Simulation summary

[PBEsol on rescaled r²SCAN geometries] Mo (Im-3m), cleavage through a sheet of Mn on Mo sites in the (100) plane, 2.52 Mn per nm² or 1 per 4 primitive cells of the plane, neutral cell, cut between atomic planes 1.58 Å apart (remark: the same calculation in r2SCAN missed its lab check; may be of another magnetic state): relaxed ΔW_sep per Mn atom (bulk-to-surface E_seg, negative if embrittling) = -0.89 eV, change in relaxed work of separation ΔW_sep/W_sep,0 relative to the pure crystal = -5.1 %